Calculated properties

When BaAlSiF [P4/nmm] is calculated with SevenNet-l3i5 (machine-learned potential), the min. optical phonon freq. at Γ (imag. as negative) is 65.67 cm^-1.

When Pd2Ni [Immm] is calculated with PET-OMat-S (machine-learned potential), the min. optical phonon freq. at Γ (imag. as negative) is 126.3 cm^-1.

When ScAu2AgGa2 [P-3m1] is calculated with PET-OMAD-S (machine-learned potential), the min. optical phonon freq. at Γ (imag. as negative) is 29.92 cm^-1.

When Ta5WMo4 [P4/mmm] is calculated with SevenNet-l3i5 (machine-learned potential), the min. optical phonon freq. at Γ (imag. as negative) is 42.24 cm^-1.

When Sc6Sb5Te [C2/m] is calculated with PET-MAD-S 1.6 (machine-learned potential), the min. optical phonon freq. at Γ (imag. as negative) is 53.79 cm^-1.

When Nb2V3Mo2 [R-3m] is calculated with SevenNet-0 (machine-learned potential), the min. optical phonon freq. at Γ (imag. as negative) is 82.45 cm^-1.

We ran EAM (force field) on AgCu8 [R-3] and found that its min. optical phonon freq. at Γ (imag. as negative) is 82.71 cm^-1.

When HfAuN [I4/mmm] is calculated with MACE-MPA-0 (machine-learned potential), the min. optical phonon freq. at Γ (imag. as negative) is 42.46 cm^-1.

We ran PBEsol on AgCu2Al4 [I4mm] and found that its min. optical phonon freq. at Γ (imag. as negative) is -25.18 cm^-1.

We ran SevenNet-0 (machine-learned potential) on InCuGa2O4 [P-6m2] and found that its min. optical phonon freq. at Γ (imag. as negative) is 27.15 cm^-1.

We ran MACE-MPA-0 (machine-learned potential) on Ba2NiCu [R3m] and found that its min. optical phonon freq. at Γ (imag. as negative) is 45.58 cm^-1.

We ran PET-MAD-S 1.6 (machine-learned potential) on SrAgCu2Sb2 [P-3m1] and found that its min. optical phonon freq. at Γ (imag. as negative) is 59.67 cm^-1.

When CoPd4Ni3 [P3m1] is calculated with PBEsol, the min. optical phonon freq. at Γ (imag. as negative) is 40.96 cm^-1.

When TaRuO4 [I41md] is calculated with PBEsol (remark: doubtful), the min. optical phonon freq. at Γ (imag. as negative) is 129.0 cm^-1.

We ran PBEsol on PbN3Br [Pnma] and found that its min. optical phonon freq. at Γ (imag. as negative) is 28.20 cm^-1.

We ran PBEsol on TaCo4Al3 [I4/mmm] and found that its min. optical phonon freq. at Γ (imag. as negative) is 174.1 cm^-1.

We ran PET-OMat-S (machine-learned potential) on Ge3SSeTe [Cm] and found that its min. optical phonon freq. at Γ (imag. as negative) is 62.77 cm^-1.

When Au5Cu3 [P4/mmm] is calculated with PBEsol, the min. optical phonon freq. at Γ (imag. as negative) is 37.66 cm^-1.

We ran PBEsol on La6PSb5 [C2/m] and found that its min. optical phonon freq. at Γ (imag. as negative) is 66.08 cm^-1.

When Sc6Cu5Zn [Cmmm] is calculated with PBEsol, the min. optical phonon freq. at Γ (imag. as negative) is 51.90 cm^-1.

We ran SevenNet-l3i5 (machine-learned potential) on Ta8Ni [I4/mmm] and found that its min. optical phonon freq. at Γ (imag. as negative) is 56.84 cm^-1.

When Pd4Ag5 [I4/mmm] is calculated with PET-OMAD-S (machine-learned potential), the min. optical phonon freq. at Γ (imag. as negative) is 109.2 cm^-1.

We ran PET-OMat-S (machine-learned potential) on NbNiAl2 [P4/mmm] and found that its min. optical phonon freq. at Γ (imag. as negative) is 144.5 cm^-1.

When ScZrTiAl [P4/nmm] is calculated with PBEsol, the min. optical phonon freq. at Γ (imag. as negative) is 122.6 cm^-1.

When ZrSn2S5Se [Cm] is calculated with rVV10, the min. optical phonon freq. at Γ (imag. as negative) is 38.22 cm^-1.

When Pt2Ag3 [P42/m] is calculated with PBEsol, the min. optical phonon freq. at Γ (imag. as negative) is 87.57 cm^-1.

We ran PET-MAD-S 1.6 (machine-learned potential) on ZrTa8Nb2 [C2/m] and found that its min. optical phonon freq. at Γ (imag. as negative) is 55.72 cm^-1.

When Ag4SnSe5 [I4/m] is calculated with MACE-MPA-0 (machine-learned potential), the min. optical phonon freq. at Γ (imag. as negative) is 48.74 cm^-1.

We ran PET-MAD-S 1.6 (machine-learned potential) on Pb4SSe2Te [C2/m] and found that its min. optical phonon freq. at Γ (imag. as negative) is 23.55 cm^-1.

We ran PBEsol on Pd4Au2Cu5 [C2/m] and found that its min. optical phonon freq. at Γ (imag. as negative) is 77.53 cm^-1.

When CaMg4Ag2 [P42/mnm] is calculated with PBEsol, the min. optical phonon freq. at Γ (imag. as negative) is 48.65 cm^-1.

When Ru2Co3Ni2 [Cm] is calculated with PBEsol, the min. optical phonon freq. at Γ (imag. as negative) is 160.5 cm^-1.